DFT results

Crystal & Symmetry & System & Theory & Remark & E_f [eV] \\
\hline
MoN & P63/mmc & neutral N vacancy, under -0.8% of biaxial strain in the (0001) plane, 32-atom cell, Mo-rich & DFT-LDA & doubtful: it includes the strain energy of another functional's geometry & 0.54 \\
HfPtSe2Te2 & - & neutral V_Te (next to 1 Hf and 2 Pt) in a sheet, vs. pure elements, 36 atoms/cell & r2SCAN+D3(BJ)-ATM & doubtful: it includes the strain energy of another functional's geometry & 1.19 \\